According to r²SCAN with HSE06 band edges, Ga on Ge's site in AgAlGe2O6 (C2/c) (remark: further charges may be stable) has an emission width at 300 K (electron capture at charge 0) of 0.65 eV.